## orthorhombic V3Sn [Cmcm]
r2SCAN, harmonic results
maximum Γ-point phonon frequency ω_max (r²SCAN, no non-analytic term correction): 279 cm-1
r2SCAN most negative phonon frequency (0 if no imaginary modes): -246 cm-1
lowest zone-centre optical mode frequency calculated with r2SCAN (negative if imaginary): -103 cm-1
highest r2SCAN phonon frequency: 284 cm-1
DFT (r2SCAN) frequency of the lowest-lying period-doubling lattice mode (imaginary taken as negative): -246 cm-1

## tetragonal Li4LaGe2 [P42/mnm]
r2SCAN, harmonic results
maximum Γ-point phonon frequency ω_max (r²SCAN, no non-analytic term correction): 408 cm-1
lowest zone-centre optical mode frequency calculated with r2SCAN (negative if imaginary): 63 cm-1
highest r2SCAN phonon frequency: 418 cm-1
DFT (r2SCAN) frequency of the lowest-lying period-doubling lattice mode (imaginary taken as negative): 16 cm-1